Simulation summary

crystal & symmetry & system & functional & remark & result \\
\hline
O3-KCrS₂ & - & (112̄0) face, 5.4 Å slab & PBE & - & EA 2.81 eV \\
TiRuTe & F4̄3m, #216 & (110) face, 10.7 Å slab & HSE06 & - & EA 3.50 eV \\
InScO3 & C2/m & (100) surface, 11.5 Å film & BLYP & - & EA 3.87 eV \\
HfZrSe₄ & P3̄m1, #164 & - & PBE+D3(BJ) & - & a-axis length 3.728 angstrom; c 24.23 angstrom \\
SnGeSe2 & Pmc21 & sheet, 1 layer & HSE06@PBE & - & calculated VBM–CBM gap 1.42 eV \\
InGaSe₂ & R3m, #160 & sheet, 4 layers thick & HSE06@PBE & - & calculated VBM–CBM gap 1.14 eV \\
ScGe₂SbS₅ & P3m1, #156 & sheet, layer number N = 1 & MS2 & - & hole eff. mass (directional harmonic avg.) 0.559 m0 \\
HfTe₂ & P3̄m1, #164 & In-on-Hf substitution (InHf), 1 of 9 replaced & PBE+D3(BJ) & - & substitution energy E_sub 2.59 eV \\
MgS & P6₃mc, #186 & neutral vacant Mg site (VMg) (site 1 of 4), 48-atom supercell & PBEsol & - & mean radial displacement of the defect's first coordination shell (positive outward) 0.028 angstrom; maximum host-atom displacement Δr_max 0.077 angstrom \\
NaLi₂F₃ & P2₁/m, #11 & Sr-on-Na substitution (SrNa), 1 of 4 replaced & revPBE & - & calculated largest energy gap near the Fermi level 5.210 eV; calculated ε(lowest unoccupied) − ε(highest occupied) 0.000 eV \\
Ca3GeO & Imma & Bi substituting for Ge, 1 in 6 & r2SCAN & - & a-axis length 6.673 angstrom; cell parameter along the b axis 9.460 angstrom; c 6.687 angstrom; doped-site bond distance d_avg, averaged over the 12 nearest neighbours 3.409 angstrom; ΔV_atom/V_atom 1.197 % \\
Ge6SnC & Cm & - & PBEsol & doubtful: the cell and its end members may not have kept one structure & energy of mixing ΔE_mix (reference states: Ge₃Sn and Ge₃C, both in space group P3m1) 11.9 meV per atom \\
Cd₅S₂SeTe₂ & Cm, #8 & As-on-Te substitution (AsTe) (site 2 of 2), 1 of 6 replaced & r2SCAN+rVV10 & doubtful & total magnetic moment per cell 0.354 Bohr magnetons; highest spin moment of any atom 0.072 Bohr magnetons \\
Ag₃Cd & P6₃/mmc, #194 & (0001) face, 4.8 Å slab & PBE & - & density of states N(E) averaged over approximately EF ± 0.2 eV 0.362 states/eV per atom \\
AgPd₃ & Pm3̄m, #221 & - & MACE-MPA-0 (machine-learned potential) & - & mixing energy relative to Ag and Pd in the Fm3̄m structure -25.06 meV per atom \\
Sc₃InN₄ & C2/m, #12 & (010) face, 8.1 Å slab & PBE & - & ionization potential 3.78 eV \\